{"formula": "ScTeI", "sg": "Pmmn", "case": "Hᵢ defect", "xc": "the study of a defect in HSE06 (with r2SCAN+rVV10's lattice and size correction)", "E_f(H_i⁺, EF = E_VBM) from HSE06 referenced to H₂(g) [eV]": 1.26}
{"formula": "bismuth cadmium aluminum oxide BiCd₂AlO₆", "sg": "P2₁/c", "case": "Hᵢ defect", "xc": "the study of a defect in HSE06 (in r2SCAN+rVV10's lattice)", "E_f(H_i⁺, EF = E_VBM) from HSE06 referenced to H₂(g) [eV]": -1.74}
{"formula": "Cd₃Se₂S", "sg": "Cc", "case": "Hᵢ defect", "xc": "the study of a defect in HSE06 (with r2SCAN+rVV10's lattice and size correction)", "E_f(H_i⁺, EF = E_VBM) from HSE06 referenced to H₂(g) [eV]": 0.36}
{"formula": "ScTeBr", "sg": "Pmmn", "case": "Hᵢ defect", "xc": "the study of a defect in HSE06 (in r2SCAN+rVV10's lattice)", "E_f(H_i⁺, EF = E_VBM) from HSE06 referenced to H₂(g) [eV]": 1.24}